Calculated properties

At the rev-vdW-DF2 level, the band of the symmetric Si-H stretch of SiH3 bonded to Ge (mixed with the antisymmetric Si-H stretch of SiH3 bonded to Si; 2 modes per cell) at the reacting site after the step Si2H6(g) → SiH3* + SiH3* (at neighbouring atoms of two dimers in one row (bare Si and bare Ge)) on otherwise H-terminated Si(001)-2×1 (2.4 nm² surface cell) (remark: the product may have lower forms) shows a mean internuclear distance r of the bonds taking part in the stretch of 1.496 Å.